First-principles data

We ran r2SCAN on Er2CoGe2 (space group C2/m) and found that its average volume per atom is 19.1 A^3/atom. We ran r2SCAN on Sr₃Co₂Ga₃ (space group C2/m) and found that its average volume per atom is 24.6 A^3/atom. When KTaN₂ (space group I-42d) is calculated with r2SCAN, the average volume per atom is 18.4 A^3/atom. We ran r2SCAN on LiMg2ScSe4 (space group P2/m) and found that its average volume per atom is 20.4 A^3/atom.